crystal; symmetry; system; theory; remark; result
Ag3RuSi4Yb2; No. 21; -; TPSS; doubtful: it includes the strain energy of another functional's geometry; heat of formation -0.40 eV atom⁻¹
CaGe2Mg5O2; No. 44; -; DFT-r2SCAN; -; volume 15.9 Å3/atom
AuMnNNi2; No. 123; -; DFT-r2SCAN; -; "N(E) within ~0.4 eV of E_F 0.539 states/eV per atom; spin polarization near the Fermi level -24.54 %; highest zone-center phonon frequency of the computed cell 549.9 cm⁻¹; largest local spin magnetic moment μ_spin 3.472 Bohr magnetons"
H6IrLa; No. 166; biaxial ε_∥ = +2.4%, (11-20) plane; vdW-DF-cx; -; "energy relative to the unstrained structure 4.997 meV atom⁻¹; average in-plane stress (tensile positive) 3.534 GPa"
PdV2; No. 129; pressurized to 4 GPa; DFT-r2SCAN; -; relative volume change -1.981 %
BIn3Sb4; No. 121; -; SCAN; doubtful: it includes the strain energy of another functional's geometry; heat of formation 0.04 eV atom⁻¹
ScCoNiB2; I-4m2; -; DFT-HSE06; -; lowest q = 0 optical phonon frequency ν_opt (minus sign if imaginary) 234.6 cm⁻¹
N5Ta3TiV; No. 156; -; MACE-MPA-0 (machine-learned potential); -; lowest q = 0 optical phonon frequency ν_opt (minus sign if imaginary) 43.59 cm⁻¹